First-principles data

With r2SCAN+U, we obtain for MgNiMnO4 in Cmmm a cell volume per atom of 10.2 Å³/atom. With r2SCAN+rVV10, we obtain for Nb1 Ni3 Se5 in No. 8 (remark: the magnetic order is undecided) a highest magnetic moment on any atom of 0.79 Bohr magnetons, a saturation magnetisation μ_0M_s of 0.00 T, a Fermi-level spin polarization magnitude of 0.00 % and a ferromagnetic stabilization energy relative to the lowest competing magnetic order of -1 meV per magnetic atom. Calculations on H1 Mg2 Pd2 in No. 64 with DFT (PBEsol) yield a shear modulus G of 33 GPa and a modulus of elasticity in tension of 89 GPa. With HSE06 hybrid DFT, we obtain for Al2 Ga2 In2 Mn3 Te12 in No. 25 a calculated direct band gap of 1.16 eV. Calculations on Ba3 Sn2 in No. 96 with r2SCAN meta-GGA yield a magnetic moment of 0.00 μB/atom. With optB86b-vdW, we obtain for Ba2 Bi1 Sb1 Sr2 Te1 in No. 19 a cell volume per atom of 38.2 Å³/atom. With r2SCAN meta-GGA, we obtain for spinel Ti2SiN4 a shear modulus G of 172 GPa and a modulus of elasticity in tension of 426 GPa. With r2SCAN meta-GGA, we obtain for Fe9 Ge4 Hf2 Si2 in No. 166 an incompressibility of 155 GPa. With r2SCAN meta-GGA, we obtain for Co2 Mn1 W1 in No. 63 a crystal density of 11.59 g/cm³, a formation energy with respect to competing phases of 71 meV/atom, an energy of cohesion of 5.20 eV per atom and a N(E_F) of 0.36 per eV per atom. Calculations on Se5 Y2 Zn2 in No. 139 with r2SCAN+rVV10 yield a crystal density of 4.98 g/cm³, a formation energy with respect to competing phases of 264 meV/atom and an energy of cohesion of 4.16 eV per atom. Calculations on As1 Ba1 N1 Sn2 in No. 33 with r2SCAN+rVV10 yield a ΔH_f of -0.53 eV per atom. Calculations on Ca1 Cd2 Cl6 in No. 12 with r2SCAN meta-GGA yield an incompressibility of 14 GPa. Calculations on Al1 Fe5 H4 in No. 164 with r2SCAN meta-GGA yield a ΔH_f of 0.02 eV per atom. Calculations on Fe3 Sc2 Si1 in No. 194 with DFT (PBEsol) yield a cell volume per atom of 13.5 Å³/atom. With r2SCAN+rVV10, we obtain for Mg1 Nb2 S6 Ta1 in No. 182 (without spin polarization) a ΔH_f of -1.43 eV per atom. With r2SCAN+rVV10, we obtain for Rh3 Sb1 Te5 in No. 6 a cell volume per atom of 23.4 Å³/atom. With r2SCAN meta-GGA, we obtain for Ge1 Pd5 Tl1 in No. 123 a calculated band-gap energy of 0.00 eV. Calculations on As3 Hf1 Ti4 in No. 62 with r2SCAN, Reuss's bound at 300 K yield a B_R (300 K, r2SCAN) of 138.6 GPa. Calculations on Ba3Sn3N4 in P21/c with r2SCAN meta-GGA yield a ΔH_f of -0.57 eV per atom. Calculations on CuNi3V4Te8 in Pm with r2SCAN+rVV10 yield a crystal density of 6.79 g/cm³, a formation energy with respect to competing phases of 45 meV/atom, an energy of cohesion of 4.04 eV per atom and a N(E_F) of 0.51 per eV per atom. Calculations on the (12-32) Re3 Si1 surface in No. 167 with DFT (PBEsol) yield an E_surf of 2.49 J/m². With r2SCANh, we obtain for La2 O12 Re4 Sr1 in No. 6 a calculated band-gap energy of 2.16 eV. With PBEsol+DMFT at 600 K with a fixed double counting, we obtain for Be1 Co2 Zn1 in No. 187 (double counting: fixed, bands: pbesol, kelvin: 600) a magnetic-ion PDOS normalized to the total DOS at the poorer DMFT gap edge (0 when the gap is absent or determined by a wide band) of 0.00 %. With r2SCAN meta-GGA, we obtain for Co1 Ni1 in No. 227 a shear modulus G of 86 GPa and a modulus of elasticity in tension of 227 GPa. Measurements on Co1 Ni1 (fcc, Fm-3m) find a shear modulus of 69.6 GPa and a Young's modulus of 183.4 GPa (tensile test).